Calculated properties

At the PBEsol on HSE06 geometries level, Re on Si's site in β-Si3N4 (P63/m) (charge +2, spin 1/2, about Cs symmetry, nucleus: Re with 4 N at 1.84 to 1.87 Å, part of the defect and with the most spin) (remark: transition-metal guests' couplings missed their lab check; the orbital term is left out, and may be large) shows an anisotropic ¹⁸⁷Re hyperfine constant b (A∥ = a + 2b) of 194 MHz.
According to r2SCAN+rVV10, a Zr atom (bonded to 4 Cl, and to Ge of the surface) of intact adsorbed ZrCl4 on bare Ge(100), with buckled dimers (p(2×2)) (coverage 0.78 per nm²) has a shortest Zr–Cl bond of 2.33 Å, a max. Zr-Cl bond distance of 2.51 Å, an adsorbate–surface Zr–Ge bond length of 2.74 Å and a vertical distance above the highest heavy atom of the adsorbate-free surface of 1.9 Å.
At the DD-r2SCAN level, N on O's site next to S on O's site in α-quartz SiO2 (P3221) (in its lowest form at each charge) (remark: not checked against measurements) shows a lowest principal elastic dipole moment at charge +1 and EF = Ev (positive sign: defect expands the lattice) of -7.4 eV, a P2 (principal elastic dipole components ordered P1 ≤ P2 ≤ P3, positive = expansive), q = +1, EF = E_VBM of -0.8 eV and a highest principal component of the elastic dipole tensor, P_max (charge state +1, Fermi level at the valence band maximum, positive for expansion of the host) of 5.3 eV.
According to HSE06 on r2SCAN geometries, an O atom (bonded to 3 Ga; 2.75 Å from the defect) at an O vacancy with one H 3.0 Å away (charge -1; as H on metal; the missing O was bonded to 3 Ga; the metals nearest to the vacant site are Ga at 1.5 Å, Ga at 1.8 Å, Ga at 2.3 Å, Ga at 3.2 Å and Ga at 3.5 Å) in amorphous Ga₂O₃ (remark: such values missed their lab check; a learned potential made the glass; metals trap two of the electrons) has a nuclear quadrupole coupling constant C_Q of ¹⁷O of 6.31 MHz.
According to DD-PBE0 on r2SCAN geometries, interstitial Mo in amorphous Ge₂As₃Se₅ (net charge +3, Fermi energy at midgap, cell average over ground-state sites) (remark: not checked against measurements; a learned potential made the glass; the guest binds to a flaw of the glass in some cells) has a dissolution energy with respect to a free Mo atom of -3.75 eV.
According to rev-vdW-DF2, TiI4 adsorbed on Si-terminated C54-TiSi2(111) precovered with 8.8 CH3 per nm² (1.36 nm² cell) (remark: the surface itself rearranges; may include a further rebuilding of the surface) has a q_ads (Bader) of -0.23 e, a ΔWF on adsorption of 0.88 eV and an ω_max of the adsorbate (harmonic) of 313 cm-1.
According to PBEsol on r2SCAN geometries, Cd on Zr's site in ZrB2 (P6/mmm) (remark: not checked against measurements; may not be converged with the cell's size) has a solution energy of Cd relative to bulk Cd and bulk Zr of 5.67 eV.
According to r2SCAN on HSE06 geometries, the Sc_{Zr} defect in m-ZrO₂ (charge 0, spin 1/2, about C1 symmetry, nucleus: Sc with 7 O at 2.06 to 2.35 Å, part of the defect, 2.2 Å from the atom with the most spin) (remark: transition-metal guests' couplings missed their lab check; a lower, rearranged state exists) has an isotropic component of the ⁴⁵Sc hyperfine interaction of -14.1 MHz and a b(⁴⁵Sc) (where A∥ = a + 2b) of -0.29 MHz.
At the r2SCAN on HSE06 geometries level, N on O's site next to Zr on La's site in hexagonal La2O3 (P-3m1) (charge +1, spin 1/2, on the O site with 6 La at a mean 2.73 Å, about C1 symmetry, nucleus: O with 1 Zr at 2.13 Å and 3 La at 2.46 to 2.58 Å, 2.65 Å from the atom with the most spin) (remark: this charge is never the stable one; in a test radical the isotropic part was over 25% off the all-electron value) shows an a_iso(¹⁷O) of -24.3 MHz and a uniaxial hyperfine constant b of the oxygen-17 nucleus (A∥ = a + 2b) of -13.2 MHz.
At the detailed balance with unit sticking on rev-vdW-DF2 level, NHNH adsorbed on the Ir (100) facet (remark: this method missed its lab check on binding energies) shows a log10 of the desorption rate constant in s⁻¹ at 200 °C of -15.8, a log10 of the desorption rate constant in s⁻¹ at 300 °C of -9.9 and a log10 of the desorption rate constant in s⁻¹ at 400 °C of -5.8.
According to rev-vdW-DF2, an isolated Os adatom on fully H-terminated diamond(111), one H per top C atom (remark: the same calculation in r2SCAN+rVV10 missed its lab check on metal adatoms; the adatom is metastable, as it's lower once it enters or rearranges the surface; it has partly or wholly broken a bond of the surface) has an Eb of the adatom relative to the free atom (negative = bound) of -1.594 eV.
At the r2SCAN meta-GGA level, an O atom (bonded to 2 In and 1 Zn; to 3 In and 1 Zn without the defect; 3.57 Å from the defect) at an O vacancy (charge 0; the missing O was bonded to 2 In and 1 Zn; nearest metals Zn at 1.3 Å, In at 2.1 Å, In at 2.2 Å, Ga at 2.9 Å and Ga at 3.0 Å) in amorphous In-Ga-Zn oxide (In:Ga:Zn = 2:1:3) (remark: not checked against measurements; a learned potential made the glass; with the core hole its sign may differ) shows an initial-state O 1s core-level binding energy shift relative to the O average in the defect-free film of -0.25 eV and an O 1s binding energy shift in the initial-state approximation, relative to the same atom without the defect of -0.21 eV.